First-principles data

At the DFT-r2SCAN level, the perfect 60° dislocation in Ge (Fd-3m) (Burgers vector 1/2⟨110⟩, line along ⟨110⟩, glide plane (111), core structure: glide set, with a 5/7 ring and a single period, dipole array with cores 20 Å apart) (remark: not checked against measurements) shows a prelogarithmic energy factor of 0.515 eV/Å and a ΔV/L of the dislocation of 2.2 Å³/Å.